Calculated properties

crystal	space group	system	method	remark	top zone-centre optical mode [1/cm]
AgCdI3	C2/m	-	PBEsol+D3(BJ)	without LO-TO splitting	170
Hf2RuPd	Fm-3m	-	optB88-vdW	without LO-TO splitting	150
Hf2Cr3Mn	R-3m	+3.6% [11-20] uniaxial strain	HSE06	without LO-TO splitting	348
Ca3Cd6BiSb2	C2/m	-	PET-OMat-S (machine-learned potential)	without LO-TO splitting	194
Z phase (NbCrN)	-	-1% [001] uniaxial strain	MACE-MPA-0 (machine-learned potential)	without LO-TO splitting	521
Ga2AlNSb2	P3m1	-	r2SCAN	without LO-TO splitting	592
CaSnS2	P4/mmm	-	r2SCAN	without LO-TO splitting	222
Sb4Se3	R-3m	-	rVV10	without LO-TO splitting	181
InBAl3Sb5	Imm2	-	PET-OMat-S (machine-learned potential)	without LO-TO splitting	460
Nb4Mo3Ir	Pmmm	-	HSE06	without LO-TO splitting	263
LuScSe2	R3m	-	PBEsol	without LO-TO splitting	255
CsLi2Cl2I	P21/m	-	MACE-MPA-0 (machine-learned potential)	without LO-TO splitting	442
Zr2V3Ir	R-3m	-	SevenNet-l3i5 (machine-learned potential)	without LO-TO splitting	289
HfRu2As2	I4/mmm	-	PET-MAD-S 1.6 (machine-learned potential)	without LO-TO splitting	351
TlInCd2F4Cl2	I4mm	at p = 1 GPa	PET-OMat-S (machine-learned potential)	without LO-TO splitting	399
HfMoB2	Amm2	-	PBEsol	without LO-TO splitting	640
ZrTe2	R-3m	+0.5% biaxial strain in the (0001) plane	r2SCAN+D3(BJ)	without LO-TO splitting	213
Y2Co2RhSi	C2/m	-	PET-OMat-S (machine-learned potential)	without LO-TO splitting	322
NaLaHgBr6	P312	at 1 GPa	SevenNet-0 (machine-learned potential)	without LO-TO splitting	148
ScGe	Cmcm	+0.8% biaxial strain in the (001) plane	r2SCAN	without LO-TO splitting	262
Mg2ZrRh4Ge	P4/mmm	-	HSE06	without LO-TO splitting	356
ScLiTe2	R3m	-	PBEsol	without LO-TO splitting	370
Si5C	P3m1	ε_biax = -1.6% in the (0001) plane	HSE06	without LO-TO splitting	758
ordered Sr0.5Ca0.5HfN2	P4mm	ε_biax = +1.6% in the (001) plane	PBEsol	without LO-TO splitting	753
BaGa3Mg	I4mm	-	r2SCAN	without LO-TO splitting	249
KNa2Au3SbP	R3m	-0.8% biaxial strain in the (0001) plane	r2SCAN	without LO-TO splitting	328
silver phosphate	P-3m1	+1% strain along [11-20], no Poisson relaxation	PBEsol	without LO-TO splitting	972
MnSnN2	I-42d	-	r2SCAN	not the ground state; without LO-TO splitting	635
ordered Cd0.2Hg0.8S0.2Se0.2Te0.6	Cm	-	r2SCAN	without LO-TO splitting	228
ordered SnS0.2Se0.4Te0.4	R3m	at the lattice parameters of Ge5SSe2Te2	PET-OMAD-S (machine-learned potential)	without LO-TO splitting	235
Ca2RhPdGa	Imm2	-	HISS	without LO-TO splitting	247
beta-tungsten	-	-	EAM (force field)	without LO-TO splitting	183